When tetragonal ZnCaSr (space group P4/nmm, No. 129) is calculated with HSEsol, the lowest zone-center optical phonon frequency (negative if imaginary) is 64.40 1/cm. When tetragonal InBa3O4F (space group I4/mcm, No. 140) is calculated with DFT (r2SCAN), the lowest zone-center optical phonon frequency (negative if imaginary) is -40.09 1/cm.